Within r²SCAN-D4//rev-vdW-DF2, solid Mo(iPr-amd)(C5Me5)(NtBu) (molecular crystal, space group P212121, 4 formula units per primitive cell) (remark: the same calculation in rev-vdW-DF2 missed its lab check on differences between like compounds) is found to have a static-lattice sublimation energy of 113.9 kJ/mol, a molar enthalpy of sublimation at T = 298 K, taken as the electronic sublimation energy minus 2RT of 109.0 kJ/mol and a D4 dispersion contribution to the static sublimation energy of 82.7 kJ/mol.
solid Ga(PEt3)Cl3 (molecular crystal, space group P21/c, 4 formula units per primitive cell) was studied in r²SCAN-D4//rev-vdW-DF2 (remark: the same calculation in rev-vdW-DF2 missed its lab check on differences between like compounds), where its static-lattice sublimation energy equals 116.0 kJ/mol, its molar enthalpy of sublimation at T = 298 K, taken as the electronic sublimation energy minus 2RT equals 111.1 kJ/mol and its D4 dispersion contribution to the static sublimation energy equals 52.9 kJ/mol.
Within r²SCAN-D4//rev-vdW-DF2, solid Zr(C5H5)2(CH6B)2 (CH6B has SMILES [BH3-]C) (molecular crystal, space group Pna21, 4 formula units per primitive cell) (remark: the same calculation in rev-vdW-DF2 missed its lab check on differences between like compounds) is found to have a static-lattice sublimation energy of 103.4 kJ/mol, a molar enthalpy of sublimation at T = 298 K, taken as the electronic sublimation energy minus 2RT of 98.4 kJ/mol and a D4 dispersion contribution to the static sublimation energy of 60.1 kJ/mol.
Within rev-vdW-DF2, the Ho(C5H5)3 crystal (molecules joined by long bonds, space group P21/c, 8 formula units per primitive cell) (remark: this method missed its lab check on differences between like compounds; this functional's sublimation energies depend on the pseudopotentials) is found to have a static-lattice sublimation energy of 132.9 kJ/mol, a molar enthalpy of sublimation at T = 298 K, taken as the electronic sublimation energy minus 2RT of 128.0 kJ/mol, a crystal dissociation energy into unrelaxed monomers of 160.0 kJ/mol and an energy change upon gas-phase geometry optimization of a molecule extracted from the crystal of -27.1 kJ/mol.